First-principles data

According to r2SCAN+rVV10, triclinic iridium ditelluride has a DOS at E$_F$ with SOC of 0.30 per eV per atom.

According to r2SCAN+rVV10 with HSE06 band edges, a native arsenic interstitial in AlIn$_3$As$_4$ in P$\bar{4}$3m, #215 (remark: further charges may be stable) has an unpaired electron count at charge +3 of 0.00, an unpaired electron count at charge +1 of 0.00 and an unpaired electron count at charge 0 of 1.